r²SCAN gives CaSc2PaS6 (R3) a mean Bader charge (Ca) of 1.55 e, a mean Bader charge (Sc) of 1.89 e, a mean Bader charge (Pa) of 2.28 e and a mean Bader charge (S) of -1.27 e.

r²SCAN gives Mg2PtZr (F-43m, no. 216) a mean Bader charge (Mg) of 1.47 e, a mean Bader charge (Zr) of 1.18 e and a mean Bader charge (Pt) of -4.12 e.

r²SCAN predicts that CCr2Rh (R3m, no. 160) has a mean Bader charge (Cr) of 1.07 e, a mean Bader charge (Rh) of -0.64 e and a mean Bader charge (C) of -1.50 e.

r2SCAN+rVV10 gives CeCsCuS3 (Cmcm, no. 63) a mean Bader charge (Cs) of 0.82 e, a mean Bader charge (Ce) of 1.92 e, a mean Bader charge (Cu) of 0.48 e and a mean Bader charge (S) of -1.07 e.